compound	space group	case	theory	cell volume per atom [Å³/atom]
monoclinic Pt<sub>2</sub>Ni<sub>2</sub>SiGe<sub>3</sub>	Pm	+1% strain applied along the [001] axis	DFT (PBE)	15.2